DFT results

With HSE, we obtain for MgTeCl6 in #12 a theoretical band gap of 3.23 eV.

With r²SCAN, we obtain for ordered Zr0.5Ti0.5PdCuIn in #115 a DOS at the Fermi level of 0.42 per eV per atom.